Calculated properties

We ran DFT-r2SCAN on BiSn2Ba3O9 in P-3m1, trigonal and found that its unit-cell parameter a is 5.958 Å and its c is 7.307 Å.

When O substituting for F in LiF in I4/mmm (under -1.6% of biaxial strain in the (001) plane, 12.5% O) is calculated with DFT-PBEsol, the unit-cell parameter a is 2.785 Å, the c is 4.077 Å and the change in cell volume per atom is 0.680 %.